{"formula": "C13H16Ru", "sg": "#2", "xc": "rVV10", "remark": "without LO-TO splitting", "highest phonon wavenumber at q = 0 (without LO–TO splitting) [1/cm]": 3118}
{"formula": "Nb2CrMn3Ni6", "sg": "#12", "case": "keeping the Nb2CrMn3Ru6 lattice", "xc": "r²SCAN", "computed band gap Eg [eV]": 0.0}
{"formula": "ZrSe", "sg": "#194", "xc": "GGA-PBEsol", "C13 [GPa]": 94.19, "C33 [GPa]": 264.7, "C44 [GPa]": 146.8, "ν_VRH": 0.243, "longitudinal wave velocity of the polycrystalline aggregate [km/s]": 5.710, "polycrystalline transverse sound velocity [km/s]": 3.325}
{"formula": "Sr4BaS5", "sg": "I4/mmm", "xc": "GGA-PBEsol", "volume per atom [Å³ per atom]": 28}
{"formula": "CdTiWO6", "sg": "#163", "xc": "PET-MAD-S 1.6 (machine-learned potential)", "remark": "without LO-TO splitting", "highest phonon wavenumber at q = 0 (without LO–TO splitting) [1/cm]": 801}
{"formula": "UPdZn", "sg": "P-62m", "xc": "GGA-PBEsol", "remark": "not the ground state", "ΔEf [eV atom⁻¹]": -0.1}
{"formula": "Cu2CdHfSe2Te2", "sg": "#42", "case": "keeping the Cu2CdTiSe2Te2 lattice", "xc": "HSE", "computed band gap Eg [eV]": 1.6}
{"formula": "CoPdZrSi2", "sg": "#5", "xc": "r²SCAN", "ΔEf [eV atom⁻¹]": -0.7}
{"formula": "Nb4MoSi3C8", "sg": "#156", "xc": "GGA-PBEsol", "volume per atom [Å³ per atom]": 12}
{"formula": "Mn2Co2Pd2GaAl", "sg": "#115", "xc": "GGA-PBEsol", "computed band gap Eg [eV]": 0.0}
{"formula": "CS2", "sg": "#60", "xc": "r2SCAN+D3(BJ)", "orientationally averaged effective hole mass (harmonic average) [m₀]": 1.199}
{"formula": "VFe2Pd6", "sg": "#69", "case": "-1% uniaxial deformation along [001]", "xc": "GGA-PBEsol", "remark": "doubtful", "near-Fermi-level density of states (DOS, window half-width ≈ 0.2 eV) [states/eV per atom]": 0.791, "spin polarization near the Fermi level [%]": -46.43, "maximum local spin moment [Bohr magnetons]": 2.889, "ΔE vs. the undeformed cell [meV atom⁻¹]": 0.579, "σ (uniaxial, tension positive) [GPa]": -1.350}
{"formula": "Y5AgSe8", "sg": "#82", "xc": "r²SCAN", "computed band gap Eg [eV]": 1.8}
{"formula": "Zr2WReS8", "sg": "#25", "case": "applied [100]–[001] shear of +4.5%", "xc": "r2SCAN+rVV10", "mean distance to the closest neighbouring atom [Å]": 2.429, "min. Re–1NN distance [Å]": 2.398, "longest Re–neighbour distance in the first coordination sphere [Å]": 2.419}
{"formula": "CsBe4As3", "sg": "P4/mmm", "case": "+3% uniaxial strain along [001]", "xc": "r²SCAN", "volume per atom [Å³ per atom]": 19}
{"formula": "Ba3RhC3N3", "sg": "#176", "case": "+0.8% uniaxial deformation along [11-20]", "xc": "r²SCAN", "volume per atom [Å³ per atom]": 22}
{"formula": "ordered GaTe0.25Se0.75", "sg": "#160", "xc": "r2SCAN+D3(BJ)", "ΔEf [eV atom⁻¹]": -0.6}
{"formula": "YV2O6", "sg": "P-31m", "xc": "PBEsol+DMFT", "maximum dynamically screened moment of a d shell in the paramagnetic state [Bohr magnetons]": 0.474, "highest instantaneous on-site magnetic moment of the d electrons [Bohr magnetons]": 1.482, "quasiparticle mass renormalization": 1.813}
{"formula": "Ni4Au5", "sg": "#139", "case": "keeping the Pd4Au5 lattice", "xc": "PBEsol+DMFT", "maximum dynamically screened moment of a d shell in the paramagnetic state [Bohr magnetons]": 0.607, "highest instantaneous on-site magnetic moment of the d electrons [Bohr magnetons]": 1.031, "quasiparticle mass renormalization": 4.037}
{"formula": "YNi2In", "sg": "P63/mmc", "xc": "BEEF-vdW", "near-Fermi-level density of states (DOS, window half-width ≈ 0.2 eV) [states/eV per atom]": 0.720}
{"formula": "Sc2Zn3Si", "sg": "Fmmm", "xc": "HSE", "ΔEf [eV atom⁻¹]": -0.5}
{"formula": "Mg3NbAu4", "sg": "#123", "case": "(001) in-plane biaxial strain of -1%", "xc": "MS-PBEl", "ΔE vs. the undeformed cell [meV atom⁻¹]": 1.186, "mean biaxial stress (tension positive) [GPa]": -1.029}
{"formula": "AuAg", "sg": "#11", "xc": "LDA", "computed band gap Eg [eV]": 0.0}
{"formula": "Hf3TaCu4", "sg": "#123", "xc": "GGA-PBEsol", "calculated density [g/cm3]": 12.73, "mean distance to the closest neighbouring atom [Å]": 2.725, "lattice parameter a [Å]": 3.179, "avg. 1NN shell distance (Cu site) [Å]": 2.848}